| crystal | space group | theory | result | measured |
|---|---|---|---|---|
| tetragonal Li2WSiN4 | I-4 | DFT-HSE06 | calculated least direct gap 3.89 eV; calculated band gap with spin-orbit coupling 3.70 eV | - |
| triclinic Li2MgSc4Ge2Si6O24 | P-1 | PBE0 | calculated least direct gap 7.13 eV; density 3.25 g/cm³; energy above competing phases 41 meV/atom | - |
| triclinic Sc6Si10O29 | P-1 | DFT-HSE06 | calculated least direct gap 6.69 eV | - |
| tetragonal gallium(III) nitride | P4/nmm | DFT-HSE06 | calculated least direct gap 2.35 eV | GaN (P63mc): band gap = 3.39 eV (300 K) |
| rhombohedral Ca6La6ScAl12Hf6SbO48 | R-3 | r2SCANh | calculated least direct gap 3.29 eV; density 5.59 g/cm³; energy above competing phases 28 meV/atom | - |
| tetragonal Ba4As2Se | I-42d | DFT-HSE06 | calculated least direct gap 1.80 eV | - |
| triclinic NaMo2O4 | P-1 | DFT-HSE06 | calculated least direct gap 0.92 eV; density 5.42 g/cm³; energy above competing phases -47 meV/atom | - |
| monoclinic Hg5CdS6 | C2 | DFT-HSE06 | calculated least direct gap 2.52 eV; density 6.94 g/cm³; energy above competing phases 21 meV/atom | - |